DFT results

| Crystal | Space group | Case | Functional | Remark | Result |
|---|---|---|---|---|---|
| Hf5In | P4/mmm, tetragonal | neutral helium at an interstitial site (He_{i}), supercell size: 24 atoms | r2SCAN | - | maximum displacement of a host atom from its unrelaxed position 0.187 Å |
| Nb2IrRh | P4/mmm | - | r²SCAN+SOC | - | near-Fermi-level density of states (DOS, window half-width ≈ 0.4 eV) 0.809 states/eV per atom |
| Y2Zr2N3 | C2/m, monoclinic | (001) slab, 5.5 Å thin film | r²SCAN+D3(BJ)-ATM+SOC | doubtful: it includes the strain energy of another functional's geometry | surface energy σ 2.03 J/m^2 |
| Cd3SbBr3 | Pm, monoclinic | lithium atom occupying a cadmium lattice site (Li_{Cd}) (site 1 of 3), on 1 of 12 sublattice sites | HSE06 | - | calculated max. energy gap near EF 0.753 eV; calculated gap between the highest occupied and lowest unoccupied levels 0.000 eV |
| Fe2CoAl4 | I4/mmm, tetragonal | neutral cobalt antisite on the aluminum site (Co_{Al}), relative to the pure elements, supercell of 28 atoms | SevenNet-l3i5 (machine-learned potential) | - | ΔEf 1.37 eV |
| Ca4IrCu | C2/c | (001) surface, 8.0 Å film | vdW-DF3-opt1 | - | near-Fermi-level density of states (DOS, window half-width ≈ 0.2 eV) 0.763 states/eV per atom |
| RbGeSbBr6 | P312, trigonal | - | r2SCAN | - | calculated max. energy gap near EF 2.952 eV; calculated gap between the highest occupied and lowest unoccupied levels 2.952 eV |
| Ba3In5 | P63/mmc, hexagonal | - | r²SCAN+SOC | - | near-Fermi-level density of states (DOS, window half-width ≈ 0.4 eV) 0.483 states/eV per atom |